[r2SCAN] La2RhGa4Sn2 [I4/mmm]: NN Rh–Ga separation = 2.54 Å, NN Rh–Sn separation = 2.66 Å, NN La–Ga separation = 3.28 Å